Computed values

HSE06 on r²SCAN geometries predicts that an O atom (bonded to 1 In, 1 Ga and 1 Zn at 1.82 to 2.14 Å) in low-density amorphous InGaZnO4 (5.53 g/cm³) (defect-free quenched configuration #6) (remark: such values missed their lab check; a learned potential made the glass; the sign means little, as η is near 1) has a ¹⁷O QCC (C_Q) of 4.90 MHz.